Computed values

| compound | case | theory | remark | result |
|---|---|---|---|---|
| the reaction MoO2I2* → MoOI2* + O* on Mo(321) precovered with 10.8 O per nm² | 1.11 nm² cell | RPBE//rev-vdW-DF2 | the barrier may be far too high, as the path may not begin at the reactant's lowest pose; the saddle has no imaginary mode on a rigid slab; the layer rearranges into a higher form than its reference, and a lower one may exist | TS energy vs. gas-phase reactant -0.40 eV; E$_{TS}$(covered) − E$_{TS}$(clean), both relative to the gas phase 4.32 eV |
| the reaction Ru(chd)(CO)3* → Ru(cyclo[CH2CHCHCHCHCH])(CO)3* + H* on Ru(10-15) precovered with 5.9 NH per nm² | 1.69 nm² cell, chd: 1,3-cyclohexadiene | rev-vdW-DF2 | this method missed its lab check on clean surfaces' barriers; the layer rearranges into a higher form than its reference, and a lower one may exist; the search may have missed a lower arrangement of the layer; DFT didn't follow the whole path | TS energy vs. gas-phase reactant -1.37 eV |